PBE gives a sheet of Hf3ZrSe4Te4 (remark: doubtful: the cell and its end members may not have kept one structure) an energy of mixing from HfSeTe and ZrSeTe as such sheets of -0.530 meV/atom.